CaIn2TiO6 in R3 / rev-vdW-DF2 (remark: doubtful: it includes the strain energy of another functional's geometry) / ΔEf -2.48 eV per atom
tetragonal Zn₂Eu₃Ba in P4mm / DFT-r2SCAN / transverse elastic wave velocity in the polycrystal 1.533 km/s / Debye temperature from elastic constants 155.9 K
RbKZnO2 in I4mm / HSE06+BSE / electron–hole binding energy of the lowest direct excitonic state 1.415 eV
rhombohedral RbCsHCl in R3m, ε_biax = +1.6% in the (0001) plane / DFT-r2SCAN / strain energy 0.981 meV/atom / avg. in-plane stress (+ = tension) 0.278 GPa